Computed values

ωB97M-V//ωB97X-D3(BJ) gives the reactant complex of the gas-phase protolysis WHCp2(OH) + H2O → WCp2(OH)2 + H2 (S = 0) (remark: not checked against measurements) an enthalpy at 298 K relative to the separated reactants of -44.2 kJ/mol.

ωB97M-V/C-PCM//B3LYP-D4 gives Ge–O bond cleavage in Ge(OH)$_3$-OGe(OH)$_3$ (a cluster model of GeO$_2$) by OH⁻ in aqueous solution (with 4 extra explicit water molecules and 1 M etchant, via an associative route) (remark: this method missed its lab check) a Gibbs energy barrier at 25 °C (largest rise from the reactants or any minimum reached first) of 33.6 kJ/mol and a log10 of the Eyring rate per bond in s⁻¹ (25 °C, 1 mol/L of etchant) of 6.9.

HSE06-D3(BJ) on r2SCAN+rVV10 geometries gives one H atom on free-standing monolayer 1H-WSe$_2$ lacking two Se atoms, one from each face and as near each other as possible (at the landing position) a net spin moment of 1 μB and a calculated gap between the filled and empty levels at Γ (in a periodic sheet of 79 atoms) of 0.90 eV.

HSE06 on r2SCAN geometries predicts that an H atom (neighbours In at 1.80 Å (which has 5 O), In at 2.36 Å (5 O); nearest O at 2.77 and 2.83 Å) at an O vacancy holding one H (charge +1; as H on metal; the missing O was bonded to 3 In; nearest metals In at 2.0 Å, In at 2.5 Å, In at 3.2 Å, In at 3.3 Å and Ga at 3.5 Å) in amorphous mixed oxide of indium, gallium and zinc in the atomic proportions 3:2:1 (remark: such values missed their lab check, which had only other elements; a learned potential made the glass) has a quadrupole coupling C_Q of ²H of 0.044 MHz and a field-gradient asymmetry η of 0.26.

CCSD(T)//ωB97X-D3(BJ) predicts that dissociative ionization of gas-phase NbI$_5$ by electron impact to give NbI$_4$⁺ + I + 2e⁻ (remark: not checked against measurements) has a thermochemical threshold energy at 0 K of 8.33 eV.

PBEsol gives Pd segregant at the Ti-terminated Ru(0001)/TiN(111) coincidence interface (one solute per 1.01 nm² of interface, lattice-matched at 16:13 surface cells with a 13.9° twist, mismatch strain of 0.3% and 0.3% taken up by TiN) (remark: not checked against measurements; an idealized interface, with no sites tried inside the TiN) a segregation energy from a substitutional site in bulk Ru (negative if bound) (most stable site) of -0.61 eV.

r2SCAN on r2SCAN+rVV10 geometries predicts that the reaction Si-H + CH3OH → Si-OCH3 + H2 of one molecule with one Si-H bond in hydrogenated amorphous silicon, with 10% H (modelled as H12Si108) (at one 1.49 Å bond picked for a low product, with the attacked Si bonded to 1 H and 3 Si, and the leaving H to 1 Si) (remark: barely checked against measurements; a learned potential made the glass; some cells of the glass have a lower form; probably about 0.2 eV too low, to judge by coupled cluster on molecules) has a transition-state energy (relative to the free gas and the empty glass) of 1.56 eV.

r2SCAN+rVV10 gives a surface Ga atom (bonded to 3 O, and to Cl of the adsorbate; 0.2 Å below the adsorbate-free surface's top heavy atom) beside reacted HCl (split into Cl (on Ga) and H (on O)) on adsorbate-free β-Ga$_2$O$_3$(010) (adsorption density 0.73 nm⁻²) (remark: the surface is metastable, as it has a lower form; other products may be lower) a shortest bond length Ga-O of 1.77 Å, a longest bond length Ga-O of 1.96 Å and a bond length Ga-Cl (to the adsorbate) of 2.14 Å.

RPBE gives Ge substituting for Al at the Σ3 (112)[1-10] symmetric tilt grain boundary in RhAl with the CsCl structure (one solute per 0.87 nm² of boundary area) (remark: not checked against measurements) a segregation energy from a substitutional site in bulk RhAl (negative if bound) (most stable site) of -0.50 eV.

rev-vdW-DF2 with HSE06 band edges gives a Pd-for-As substitution (Pd$_\text{As}$) in As$_2$Se$_3$ [#12] (Wyckoff position 4i, 3-fold coordinated by Se at 2.47 Å on average, Δμ$_i$ = 0 for all elements (elemental references)) (remark: not checked against measurements) a formation energy with Fermi level in mid gap of 0.55 eV and a most stable charge with Fermi level in mid gap of -1 e.

HSE06 predicts that Nb on W's site beside C on Se's site in free-standing monolayer 2H-WSe$_2$ (remark: a lower bound, as the guest's own compounds aren't counted; not checked against measurements) has a formation energy when neutral (W-rich, with Nb from bcc Nb and C from graphite) of 1.47 eV and a formation energy when neutral (Se-rich, with Nb from bcc Nb and C from graphite) of 0.50 eV.

r2SCAN-D4/SMD//B3LYP-D4 gives the aqueous cleavage of the Ge-O bond of Ge(OH)F2-OSiH3 (a cluster model of SiGe's oxide) by acid hydrolysis with H3O⁺ (3 further explicit waters, etchant at 1 mol/L, associative path) (remark: this method missed its lab check; the change with temperature is unreliable; probably too high, as the hydronium must stay beside the bond) a log10 of the Eyring rate per bond in s⁻¹ (80 °C, 1 mol/L of etchant) of 4.4 and a log10 of the Eyring rate per bond in s⁻¹ (160 °C, 1 mol/L of etchant) of 4.0.

B3LYP-D4/C-PCM with 12 explicit outer waters predicts that [Pd(C$_2$H$_3$N$_3$)$_2$(H$_2$O)$_2$]²⁺ in aqueous solution (square planar, singlet, ligand bound by 2 ring N, protonated at ring N ×2; ligand, in any protonation state: 1,2,4-triazole) has a mean bond length from Pd to the ligand's ring N of 1.998 Å, a mean bond length from Pd to water of 2.056 Å, a number of hydrogen bonds donated to the outer waters of 6 and a number of hydrogen bonds accepted from the outer waters of 2.

r2SCAN predicts that vacant O site near the boundary between non-crystalline HfO$_2$ and non-crystalline In$_2$O$_3$ (z = 3.7 Å into a-In$_2$O$_3$ (z = 0 at interface 1), bonding neighbors: 3 In) (remark: one site in one model; a lower structure may be missing; the same calculation in HSE06 missed its lab check) has an effective correlation energy U (charge +1) of -0.74 eV.

r2SCAN-D4/SMD//B3LYP-D4 predicts that hydrolysis of the V–O bond in the V$_2$O$_5$ cluster model VO(OH)$_2$-OVO(OH)$_2$ by H2O in aqueous solution (extra explicit H2O: 3, medium: pure water, reaction: hydrolysis) (remark: this method missed its lab check; the change with temperature is unreliable; the metal has fewer neighbors than in many solids, so may react far more easily than its film; the metal may hold too few waters; ωB97M-V's barriers on metals are below measured ones; forms with a further bridge, which can be much lower, were left out) has a log10 of the Eyring rate per bond in s⁻¹ (80 °C, in pure water) of 4.1 and a log10 of the Eyring rate per bond in s⁻¹ (160 °C, in pure water) of 3.9.

r2SCAN molecular dynamics gives the recoil ejection of HfCl2 from the surface of rearranged form of bare monoclinic HfO2(001), then modified (O replaced by 2 Cl: 2.8 per nm²) (kick along the outward normal to the group HfCl2 as a whole with ligands that it shared with its neighbours, which has 3 Hf-O and 2 Cl-Hf bonds to the surface and whose Hf lies 2.27 Å below the highest atom, 1.06 nm² cell at 0 K, one trajectory after a recoil of 11.56 eV, the departing fragment being the kicked atoms with any ligands that hung on them, less any that have broken away) (remark: may be off, as the trajectory didn't conserve energy well) a force pulling the departing fragment back (at 20.04 fs) of 5.50 eV/Å, a force pulling the departing fragment back (at 38.04 fs) of 6.12 eV/Å, a force pulling the departing fragment back (at 62.04 fs) of 4.13 eV/Å, a force pulling the departing fragment back (at 92.04 fs) of 2.96 eV/Å, a force pulling the departing fragment back (at 131.04 fs) of 1.95 eV/Å and a force pulling the departing fragment back (at 182.04 fs) of 1.39 eV/Å.